With r2SCAN+SOC, we obtain for the (100) surface plane of lanthanum iridium platinum phosphide (La2Ir2Pt2P3) [I-4m2] (slab thickness = 8.2 Å) an electron work function of 3.99 eV.
With DFT-r2SCAN, we obtain for a neutral Y antisite on the Mn site in yttrium manganese germanide (YMn2Ge2) [I4/mmm] (25-atom cell, chemical potentials of the pure elements) a formation enthalpy of 0.55 eV.